Computed values

According to HSE06 + SOC, Bi2SeS2 [R-3m, no. 166] has a undoped carriers of each sign (300 K) of 5.2e+13 per cm³, a undoped carriers of each sign (600 K) of 1e+17 per cm³ and a undoped carriers of each sign (900 K) of 1.8e+18 per cm³. At the HSE06 + SOC level, Cu3AsSeS3 [Cm, no. 8] shows a undoped carriers of each sign (300 K) of 5e+15 per cm³, a undoped carriers of each sign (600 K) of 8.9e+17 per cm³ and a undoped carriers of each sign (900 K) of 7.6e+18 per cm³. According to r2SCAN + SOC, HfZrSeS5 [Pm, no. 6] (remark: The undoped crystal's own electrons and holes change the coefficient by 10 μV/K or more up to 10¹⁸ per cm³ at 900 K, and the second set's often at heavier doping and lower temperature too. Those values hang on the gap, and on giving electrons and holes the same relaxation time. r2SCAN usually makes a gap too narrow. HSE06 gives these bands a gap of 1.76 eV) has a undoped carriers of each sign (600 K) of 9.1e+14 per cm³ and a undoped carriers of each sign (900 K) of 1.1e+17 per cm³. At the HSE06 + SOC level, arsenopyrite-type RhP2 [P2_1/c, no. 14] shows a undoped carriers of each sign (600 K) of 6.8e+16 per cm³ and a undoped carriers of each sign (900 K) of 1.8e+18 per cm³. At the HSE06 + SOC level, ZrTi2Ni4As4 [Pm, no. 6] shows a undoped carriers of each sign (300 K) of 2.9e+20 per cm³, a undoped carriers of each sign (600 K) of 3.7e+20 per cm³ and a undoped carriers of each sign (900 K) of 5.2e+20 per cm³. According to r2SCAN + SOC, Pt9Cu3B5 [P-62m, no. 189] (remark: The undoped crystal's own electrons and holes change the coefficient by 10 μV/K or more up to 10²¹ per cm³ at 300 K, up to 10²¹ at 600 K and up to 10²¹ at 900 K, and the second set's often at heavier doping and lower temperature too. Those values, of which some even have their sign reversed, hang on the overlap, and on giving electrons and holes the same relaxation time. r2SCAN can close a real gap. HSE06 gives these bands no gap) has a undoped carriers of each sign (300 K) of 4.1e+21 per cm³, a undoped carriers of each sign (600 K) of 4.2e+21 per cm³ and a undoped carriers of each sign (900 K) of 4.3e+21 per cm³. According to r2SCAN + SOC, CdZnSe2 [I-42d, no. 122] has a undoped carriers of each sign (900 K) of 7.3e+15 per cm³. According to r2SCAN + SOC, Cd5Te4Se [P3m1, no. 156] (remark: The undoped crystal's own electrons and holes change the coefficient by 10 μV/K or more up to 10¹⁹ per cm³ at 900 K, and the second set's often at heavier doping and lower temperature too. Those values hang on the gap, and on giving electrons and holes the same relaxation time. r2SCAN usually makes a gap too narrow. HSE06 gives these bands a gap of 0.89 eV) has a undoped carriers of each sign (300 K) of 5.3e+13 per cm³, a undoped carriers of each sign (600 K) of 4e+16 per cm³ and a undoped carriers of each sign (900 K) of 5.2e+17 per cm³. According to r2SCAN + SOC, PdSnSe4 [C2/m] (remark: The undoped crystal's own electrons and holes change the coefficient by 10 μV/K or more up to 10¹⁹ per cm³ at 300 K, up to 10¹⁹ at 600 K and up to 10²⁰ at 900 K, and the second set's often at heavier doping and lower temperature too. Those values, of which some even have their sign reversed, hang on the gap, and on giving electrons and holes the same relaxation time. r2SCAN usually makes a gap too narrow. HSE06 gives these bands a gap of 0.32 eV) has a undoped carriers of each sign (300 K) of 2.5e+18 per cm³, a undoped carriers of each sign (600 K) of 2e+19 per cm³ and a undoped carriers of each sign (900 K) of 5.7e+19 per cm³. According to HSE06 + SOC, CaYCuTe2Se [Cmcm] has a undoped carriers of each sign (600 K) of 1.5e+15 per cm³ and a undoped carriers of each sign (900 K) of 8.2e+16 per cm³. According to HSE06 + SOC, Ca5Ge3 [I4/mcm] has a undoped carriers of each sign (300 K) of 9.5e+19 per cm³, a undoped carriers of each sign (600 K) of 1.7e+20 per cm³ and a undoped carriers of each sign (900 K) of 2.7e+20 per cm³. At the r2SCAN + SOC level, γ-PdCl2 (remark: The undoped crystal's own electrons and holes change the coefficient by 10 μV/K or more up to 10¹⁸ per cm³ at 600 K and up to 10¹⁹ at 900 K, and the second set's often at heavier doping and lower temperature too. Those values, of which some even have their sign reversed, hang on the gap, and on giving electrons and holes the same relaxation time. r2SCAN usually makes a gap too narrow. HSE06 gives these bands a gap of 2.08 eV) shows a undoped carriers of each sign (600 K) of 7.9e+16 per cm³ and a undoped carriers of each sign (900 K) of 2.4e+18 per cm³. According to r2SCAN + SOC, WMo2Te4Se2 [P3m1, no. 156] (remark: The undoped crystal's own electrons and holes change the coefficient by 10 μV/K or more up to 10¹⁹ per cm³ at 600 K and up to 10²⁰ at 900 K, and the second set's often at heavier doping and lower temperature too. Those values, of which some even have their sign reversed, hang on the gap, and on giving electrons and holes the same relaxation time. r2SCAN usually makes a gap too narrow. HSE06 gives these bands a gap of 0.71 eV) has a undoped carriers of each sign (300 K) of 2.6e+15 per cm³, a undoped carriers of each sign (600 K) of 8.1e+17 per cm³ and a undoped carriers of each sign (900 K) of 7.6e+18 per cm³. According to r2SCAN + SOC, RhF3 [R-3c] (remark: The undoped crystal's own electrons and holes change the coefficient by 10 μV/K or more up to 10¹⁸ per cm³ at 900 K, and the second set's often at heavier doping and lower temperature too. Those values hang on the gap, and on giving electrons and holes the same relaxation time. r2SCAN usually makes a gap too narrow. HSE06 gives these bands a gap of 3.12 eV) has a undoped carriers of each sign (900 K) of 4.4e+17 per cm³. At the r2SCAN + SOC level, CdZnTeSe [Cc, no. 9] shows a undoped carriers of each sign (600 K) of 1.1e+14 per cm³ and a undoped carriers of each sign (900 K) of 1.1e+16 per cm³. At the r2SCAN + SOC level, Mg2TiTa2N6 [C2/m, no. 12] (remark: The undoped crystal's own electrons and holes change the coefficient by 10 μV/K or more up to 10¹⁸ per cm³ at 900 K, and the second set's often at heavier doping and lower temperature too. Those values hang on the gap, and on giving electrons and holes the same relaxation time. r2SCAN usually makes a gap too narrow. HSE06 gives these bands a gap of 1.65 eV) shows a undoped carriers of each sign (600 K) of 2.6e+15 per cm³ and a undoped carriers of each sign (900 K) of 1.9e+17 per cm³. According to HSE06 + SOC, LaOSe [Cmce, no. 64] has a undoped carriers of each sign (900 K) of 5.4e+16 per cm³. At the r2SCAN + SOC level, AgAsSeO6 [P312, no. 149] (remark: The undoped crystal's own electrons and holes change the coefficient by 10 μV/K or more up to 10¹⁸ per cm³ at 600 K and up to 10¹⁹ at 900 K, and the second set's often at heavier doping and lower temperature too. Those values, of which some even have their sign reversed, hang on the gap, and on giving electrons and holes the same relaxation time. r2SCAN usually makes a gap too narrow. HSE06 gives these bands a gap of 1.97 eV) shows a undoped carriers of each sign (600 K) of 1.5e+17 per cm³ and a undoped carriers of each sign (900 K) of 2.9e+18 per cm³. At the HSE06 + SOC level, HfAl4C4 [P-3m1, no. 164] shows a undoped carriers of each sign (300 K) of 3.7e+20 per cm³, a undoped carriers of each sign (600 K) of 4e+20 per cm³ and a undoped carriers of each sign (900 K) of 4.5e+20 per cm³. According to r2SCAN + SOC, AgScSnS4 [Imma, no. 74] (remark: The undoped crystal's own electrons and holes change the coefficient by 10 μV/K or more up to 10¹⁹ per cm³ at 600 K and up to 10²⁰ at 900 K, and the second set's often at heavier doping and lower temperature too. Those values, of which some even have their sign reversed, hang on the gap, and on giving electrons and holes the same relaxation time. r2SCAN usually makes a gap too narrow. HSE06 gives these bands a gap of 0.92 eV) has a undoped carriers of each sign (300 K) of 9.9e+15 per cm³, a undoped carriers of each sign (600 K) of 1.1e+18 per cm³ and a undoped carriers of each sign (900 K) of 8e+18 per cm³. According to r2SCAN + SOC, PdGa [P213] (remark: The undoped crystal's own electrons and holes change the coefficient by 10 μV/K or more up to 10²¹ per cm³ at 300 K, up to 10²¹ at 600 K and up to 10²¹ at 900 K, and the second set's often at heavier doping and lower temperature too. Those values hang on the overlap, and on giving electrons and holes the same relaxation time. HSE06 gives these bands no gap) has a undoped carriers of each sign (300 K) of 2.5e+21 per cm³, a undoped carriers of each sign (600 K) of 2.5e+21 per cm³ and a undoped carriers of each sign (900 K) of 2.6e+21 per cm³. At the r2SCAN + SOC level, α-ZrNI shows a undoped carriers of each sign (900 K) of 6.4e+15 per cm³. At the HSE06 + SOC level, CoPS [Pbca] shows a undoped carriers of each sign (900 K) of 1.7e+15 per cm³. At the HSE06 + SOC level, AgCuCdSnSe4 [I-4, no. 82] shows a undoped carriers of each sign (300 K) of 5.1e+13 per cm³, a undoped carriers of each sign (600 K) of 4.7e+16 per cm³ and a undoped carriers of each sign (900 K) of 6.6e+17 per cm³. At the r2SCAN + SOC level, Sr2Ca2As2O [I4/mmm, no. 139] shows a undoped carriers of each sign (900 K) of 1.1e+16 per cm³. At the r2SCAN + SOC level, Ti2TeSe6 [C2/m, no. 12] (remark: The undoped crystal's own electrons and holes change the coefficient by 10 μV/K or more up to 10¹⁹ per cm³ at 300 K, up to 10²⁰ at 600 K and up to 10²⁰ at 900 K, and the second set's often at heavier doping and lower temperature too. Those values hang on the gap, and on giving electrons and holes the same relaxation time. r2SCAN usually makes a gap too narrow. HSE06 gives these bands a gap of 0.38 eV) shows a undoped carriers of each sign (300 K) of 8e+18 per cm³, a undoped carriers of each sign (600 K) of 4.3e+19 per cm³ and a undoped carriers of each sign (900 K) of 1.2e+20 per cm³. At the HSE06 + SOC level, Tl4O3 [P2_1/m, no. 11] shows a undoped carriers of each sign (600 K) of 4.6e+14 per cm³ and a undoped carriers of each sign (900 K) of 4.9e+16 per cm³. According to r2SCAN + SOC, Ni2W(CN)8 [I4/mcm, no. 140] (remark: The undoped crystal's own electrons and holes change the coefficient by 10 μV/K or more up to 10¹⁸ per cm³ at 900 K, and the second set's often at heavier doping and lower temperature too. Those values hang on the gap, and on giving electrons and holes the same relaxation time. r2SCAN usually makes a gap too narrow) has a undoped carriers of each sign (600 K) of 3.3e+15 per cm³ and a undoped carriers of each sign (900 K) of 3.3e+17 per cm³. At the r2SCAN + SOC level, AgAsO3 [C2/m, no. 12] (remark: The undoped crystal's own electrons and holes change the coefficient by 10 μV/K or more up to 10¹⁹ per cm³ at 900 K, and the second set's often at heavier doping and lower temperature too. Those values, of which some even have their sign reversed, hang on the gap, and on giving electrons and holes the same relaxation time. r2SCAN usually makes a gap too narrow. HSE06 gives these bands a gap of 1.97 eV) shows a undoped carriers of each sign (600 K) of 2.1e+16 per cm³ and a undoped carriers of each sign (900 K) of 6.1e+17 per cm³. At the HSE06 + SOC level, BeAs2 [C2/c] shows a undoped carriers of each sign (600 K) of 5.5e+15 per cm³ and a undoped carriers of each sign (900 K) of 2.4e+17 per cm³. According to r2SCAN + SOC, MgIn2SnAs4 [I-42m] (remark: The undoped crystal's own electrons and holes change the coefficient by 10 μV/K or more up to 10¹⁸ per cm³ at 600 K and up to 10¹⁹ at 900 K, and the second set's often at heavier doping and lower temperature too. Those values hang on the gap, and on giving electrons and holes the same relaxation time. r2SCAN usually makes a gap too narrow. HSE06 gives these bands a gap of 0.85 eV) has a undoped carriers of each sign (300 K) of 3.9e+13 per cm³, a undoped carriers of each sign (600 K) of 3.2e+16 per cm³ and a undoped carriers of each sign (900 K) of 4.3e+17 per cm³. According to HSE06 + SOC, BiAsTe3 [P2_1/m, no. 11] has a undoped carriers of each sign (300 K) of 1.8e+16 per cm³, a undoped carriers of each sign (600 K) of 2.8e+18 per cm³ and a undoped carriers of each sign (900 K) of 2.1e+19 per cm³.